r2SCAN-D4//ωB97X-D3(BJ) predicts that the gas-phase dissociative electron attachment e⁻ + GeMe3(SMe) → GeMe2(SMe)⁻ + CH3 (remark: not checked against measurements) has a thermochemical threshold at 0 K of 1.43 eV. PBE0-D3(BJ)//ωB97X-D3(BJ) gives the gas-phase dissociative electron attachment e⁻ + WCl5(NHMe2) → WCl4(NHMe2)⁻ + Cl (remark: not checked against measurements) a thermochemical threshold at 0 K of 0.77 eV. CCSD(T)//ωB97X-D3(BJ) gives the gas-phase dissociative electron attachment e⁻ + CH2I2 → CHI2 + H⁻ (remark: not checked against measurements) a thermochemical threshold at 0 K of 3.35 eV. r2SCAN-D4//ωB97X-D3(BJ) predicts that the ionizing electron–GeF<sub>2</sub>(NH<sub>2</sub>)<sub>2</sub> collision producing GeF<sub>2</sub>(NH<sub>2</sub>) + NH<sub>2</sub>⁺ + 2e in the gas phase (remark: not checked against measurements) has a thermochemical threshold at 0 K of 14.59 eV. B2GP-PLYP-D3(BJ)//ωB97X-D3(BJ) predicts that the dissociative attachment process e + ReO<sub>3</sub>F → F + ReO<sub>3</sub>⁻ in the gas phase (remark: not checked against measurements) has a thermochemical threshold at 0 K of 2.15 eV. PBE0-D3(BJ)//ωB97X-D3(BJ) gives the gas-phase EI fragmentation pathway IrF<sub>2</sub> + e⁻ → IrF + F⁺ + 2e⁻ (remark: not checked against measurements) a thermochemical threshold at 0 K of 22.30 eV. CCSD(T)//ωB97X-D3(BJ) gives the gas-phase EI fragmentation pathway ZrF<sub>4</sub> + e⁻ → ZrF<sub>3</sub> + F⁺ + 2e⁻ (remark: not checked against measurements) a thermochemical threshold at 0 K of 24.08 eV. ωB97M-V//ωB97X-D3(BJ) gives the dipolar dissociation (DD) channel e⁻ + PtCl<sub>2</sub> → Cl⁻ + [PtCl]⁺ + e⁻ (gas phase) (remark: not checked against measurements) a thermochemical threshold at 0 K of 9.32 eV. CCSD(T)//ωB97X-D3(BJ) predicts that dissociative ionization of gas-phase IrO<sub>2</sub>(OH) by electron impact to give IrO(OH)⁺ + O + 2e⁻ (remark: not checked against measurements; some of this molecule's thresholds have a large triples correction) has a thermochemical threshold at 0 K of 14.27 eV. CCSD(T)//ωB97X-D3(BJ) gives the ionizing electron–C<sub>2</sub>H<sub>3</sub>Cl collision producing CHCl + CH<sub>2</sub>⁺ + 2e in the gas phase (parent molecule: chloroethylene) (remark: a ground state's spin is unsure; spin-contaminated) a thermochemical threshold at 0 K of 17.37 eV. PBE0-D3(BJ)//ωB97X-D3(BJ) gives the gas-phase dissociative electron attachment e⁻ + Sn(tBu)(NMe2)2 → Sn(NMe2)2⁻ + tBu (remark: not checked against measurements) a thermochemical threshold at 0 K of 0.03 eV. B2GP-PLYP-D3(BJ)//ωB97X-D3(BJ) predicts that the gas-phase dissociative ionization e⁻ + BMe2(OSiH3) → BMe(OSiH3) + CH3⁺ + 2 e⁻ (remark: not checked against measurements) has a thermochemical threshold at 0 K of 14.03 eV. PBE0-D3(BJ)//ωB97X-D3(BJ) predicts that the gas-phase DEA channel AlCl(NH<sub>2</sub>) + e⁻ → AlCl⁻ + NH<sub>2</sub> (remark: not checked against measurements) has a thermochemical threshold at 0 K of 2.25 eV. r2SCAN-D4//ωB97X-D3(BJ) gives the gas-phase dissociative ionization e⁻ + MoSF2 → MoSF + F⁺ + 2 e⁻ (remark: not checked against measurements) a thermochemical threshold at 0 K of 22.94 eV. ωB97M-V//ωB97X-D3(BJ) predicts that the gas-phase ion-pair formation e⁻ + BMe3(OH2) → BMe2(OH2)⁺ + CH3⁻ + e⁻ (remark: not checked against measurements) has a thermochemical threshold at 0 K of 8.78 eV. CCSD(T)//ωB97X-D3(BJ) predicts that the gas-phase dissociative electron attachment e⁻ + BMe2(OiPr) → BMe(OiPr)⁻ + CH3 (remark: not checked against measurements) has a thermochemical threshold at 0 K of 4.09 eV.